Computed values

Q: What does WC give for Al2BAs3 (I-4m2) (at 2 GPa)?
A: The calculated minimum direct band gap is 0.867 eV.

Task: estimate the r2SCAN+D3(BJ) result for K2Na2Cu4TeSe3 (Cm).
Answer: electron effective mass m* 0.12 m_0

Task: estimate the LDA result for Fe6ZnGe (P4/mmm) (+0.8% biaxial strain in the (001) plane).
Answer: magnetic moment per atom 1.69 μB/atom

Q: What does optB86b-vdW give for Rh2CuGe (Fm-3m)?
A: The average volume per atom is 13.3 Å³/atom.

Q: What does PET-OMAD-S (machine-learned potential) give for NbCoSi (F-43m)?
A: The B0 is 203 GPa.

Q: What does HSE06 give for VIr (P4/mmm) (on the lattice of VNi)?
A: The lowest zone-center optical phonon frequency (negative if imaginary) is 248.4 cm-1.

Q: What does SCAN+rVV10 give for LuTaGe4 (Amm2)?
A: The average volume per atom is 17.4 Å³/atom.

Task: estimate the PBEsol result for MgS (R3m).
Answer: calculated minimum direct band gap 3.310 eV